[RPBE//rev-vdW-DF2] the reaction MoOCl3* → MoCl3* + O* on Mo(110) precovered with 14.3 Zn per nm², 1.12 nm² cell: transition-state energy relative to the adsorbed reactant = 1.77 eV, transition-state energy referenced to the vapour-phase reactant = 1.34 eV, transition-state energy relative to that on the clean surface, both referenced to the gas phase = 4.06 eV
[rev-vdW-DF2] reaction Rh(acac)(cod)* → Rh(CH3C(O)CHC(CH2)O)(cod)* + H* on Rh(111) precovered with 15.9 Zn per nm², 1.57 nm² cell, acac: acetylacetonate, cod: 1,5-cyclooctadiene (remark: this method missed its lab check on clean surfaces' barriers): transition-state energy relative to the adsorbed reactant = 1.37 eV, transition-state energy referenced to the vapour-phase reactant = 0.54 eV
[RPBE//rev-vdW-DF2] N2O* → NO* + N* on EtCp-precovered Ir(111) (1.9 EtCp/nm²), supercell area of 1.61 nm² (remark: the reactant is unbound in this method, so this means little): transition-state energy relative to the adsorbed reactant = 0.72 eV
[r2SCAN+rVV10//rev-vdW-DF2] conversion of adsorbed CH3CH(CH3)OH to adsorbed CH3CH(CH2)OH plus adsorbed hydrogen on Ru(0001) covered beforehand by 1.3 DMBD per nm², 1.59 nm² cell, dmbd: 2,3-dimethylbutadiene (remark: the same calculation in rev-vdW-DF2 missed its lab check on clean surfaces' barriers): transition-state energy relative to the adsorbed reactant = 0.73 eV
[r2SCAN+rVV10//rev-vdW-DF2] the reaction Co(tmeda)Cl2* → CoCl2* + tmeda* on Si-terminated CoSi2(111) precovered with 6.1 I per nm², 1.49 nm² cell, tmeda: tetramethylethylenediamine (remark: the same calculation in rev-vdW-DF2 missed its lab check on clean surfaces' barriers; an adsorbed state may be short-lived; the layer rearranges into a higher form than its reference, and a lower one may exist; the search may have missed a lower arrangement of the layer; getting through the layer probably has a higher barrier; the top lies below the separated reactants or products): transition-state energy relative to the adsorbed reactant = -0.03 eV
[optB88-vdW//rev-vdW-DF2] the reaction CO2* → CO* + O* on Al-terminated RuAl(100) precovered with 11.2 CO per nm², 1.07 nm² cell (remark: the same calculation in rev-vdW-DF2 missed its lab check on clean surfaces' barriers; an adsorbed state may be short-lived; the layer rearranges into a higher form than its reference, and a lower one may exist): transition-state energy relative to the adsorbed reactant = 1.04 eV